1. cubic GaAs: PET-MAD-S 1.6 (machine-learned potential) bulk modulus K 63 GPa [expt.: bulk modulus 75.3 GPa (293 K)]
2. hexagonal As1 Co6 P3 Sc1 (space group P-6m2, no. 187): GGA-PBEsol density of states N(E) averaged over approximately E_F ± 0.4 eV 0.696 states/eV per atom
3. rhombohedral Ca1 F2 Hg1 I2 (space group R-3m, no. 166): PET-MAD-S 1.6+D3(BJ) (machine-learned potential) V/N 33.4 Å^3/atom
4. BaSrF4 (space group P4/nmm): GGA-PBEsol static dielectric constant 7.9